First-principles data

* I1 La1 S4 Sc2 (P4/mmm), V_Sc×, supercell of 32 atoms: r2SCAN+D3(BJ)-ATM theoretical largest energy gap near the Fermi level 1.539 eV, theoretical electronic gap between occupied and empty levels 0.000 eV
* Hf2 S1 Se1 Te2 (Cm), Te_i×, supercell of 36 atoms: DFT (LDA) electronic DOS in a window of about ±0.4 eV centered on the Fermi energy 0.191 states/eV per atom